Calculated properties

Formula	System	Functional	Remark	Result
gaseous TiCl3(OiPr)	name: trichloro(isopropoxo)titanium	G0W0@ωB97X-D3(BJ)//ωB97X-D3(BJ)	not checked against measurements	binding energy of occupied level 19 (counted from the highest, with levels of like energy grouped) 25.2 eV; binding energy of occupied level 20 (counted from the highest, with levels of like energy grouped) 31.2 eV
gaseous MoOCl(OEt)	name: chloro(ethoxo)oxomolybdenum	G0W0@ωB97X-D3(BJ)//ωB97X-D3(BJ)	not checked against measurements	binding energy of occupied level 19 (counted from the highest, with levels of like energy grouped) 27.8 eV; binding energy of occupied level 20 (counted from the highest, with levels of like energy grouped) 28.3 eV; binding energy of occupied level 21 (counted from the highest, with levels of like energy grouped) 31.0 eV
gaseous MoO2Cl2(thf)	name: dichlorodioxo(tetrahydrofuran)molybdenum	G0W0@ωB97X-D3(BJ)//ωB97X-D3(BJ)	not checked against measurements	binding energy of occupied level 19 (counted from the highest, with levels of like energy grouped) 17.9 eV; binding energy of occupied level 20 (counted from the highest, with levels of like energy grouped) 20.4 eV; binding energy of occupied level 21 (counted from the highest, with levels of like energy grouped) 20.8 eV; binding energy of occupied level 22 (counted from the highest, with levels of like energy grouped) 24.6 eV; binding energy of occupied level 23 (counted from the highest, with levels of like energy grouped) 24.6 eV; binding energy of occupied level 24 (counted from the highest, with levels of like energy grouped) 25.0 eV
gaseous CoCp(CO)(NCMe)	name: (acetonitrile)(carbonyl)(cyclopentadienyl)cobalt	G0W0@ωB97X-D3(BJ)//ωB97X-D3(BJ)	not checked against measurements; a ground state's spin is unsure	binding energy of occupied level 19 (counted from the highest, with levels of like energy grouped) 22.0 eV; binding energy of occupied level 20 (counted from the highest, with levels of like energy grouped) 25.4 eV; binding energy of occupied level 21 (counted from the highest, with levels of like energy grouped) 26.5 eV; binding energy of occupied level 22 (counted from the highest, with levels of like energy grouped) 29.4 eV; binding energy of occupied level 23 (counted from the highest, with levels of like energy grouped) 33.3 eV
gaseous Ir(cod)	name: (1,5-cyclooctadiene)iridium	G0W0@ωB97X-D3(BJ)//ωB97X-D3(BJ)	not checked against measurements	binding energy of occupied level 19 (counted from the highest, with levels of like energy grouped) 16.3 eV; binding energy of occupied level 20 (counted from the highest, with levels of like energy grouped) 17.0 eV; binding energy of occupied level 21 (counted from the highest, with levels of like energy grouped) 18.0 eV; binding energy of occupied level 22 (counted from the highest, with levels of like energy grouped) 19.3 eV; binding energy of occupied level 23 (counted from the highest, with levels of like energy grouped) 21.2 eV; binding energy of occupied level 24 (counted from the highest, with levels of like energy grouped) 21.9 eV
gaseous W(NtBu)(NMe2)	name: (tert-butylimido)(dimethylamido)tungsten	G0W0@ωB97X-D3(BJ)//ωB97X-D3(BJ)	not checked against measurements; a ground state's spin is unsure	binding energy of occupied level 19 (counted from the highest, with levels of like energy grouped) 15.0 eV; binding energy of occupied level 20 (counted from the highest, with levels of like energy grouped) 15.4 eV; binding energy of occupied level 21 (counted from the highest, with levels of like energy grouped) 15.7 eV; binding energy of occupied level 22 (counted from the highest, with levels of like energy grouped) 16.1 eV; binding energy of occupied level 23 (counted from the highest, with levels of like energy grouped) 17.4 eV; binding energy of occupied level 24 (counted from the highest, with levels of like energy grouped) 20.2 eV